DFT results

RPBE at r²SCAN's lattice predicts that B on Si's site next to interstitial Cu in alpha-quartz SiO2 (P3221) (charge +1, C1 symmetry) has a ⟨d(B–O)⟩ over 2 O neighbors of the defect B of 1.412 angstrom.